Formula & Space group & System & Method & Remark & Result \\
\hline
tetragonal KNi2S2 & I4/mmm, No. 139 & (101) surface plane, 11.0 Å film & DFT-PBE & - & average nearest-neighbor distance 2.416 Å; slab thickness d between the centres of the outermost atoms 10.04 Å; minimum distance between any two atoms 2.126 Å \\
β-Ge3N4 & P63/m, No. 176 & neutral Ge vacancy (V_Ge), 42-atom cell, Ge-rich & DFT-r2SCAN & doubtful: it includes the strain energy of another functional's geometry & formation enthalpy 9.1 eV \\
orthorhombic Ti4CN3 & Cmmm, No. 65 & neutral N vacancy (V_N) (site 1 of 2), 32-atom cell, from the pure elements & DFT-PBE & - & formation enthalpy 2.2 eV \\
quartz-type GeO2 & - & (0001) surface plane, 7.6 Å film & HSE06@PBE & - & ionization potential (IP) 9.6 eV \\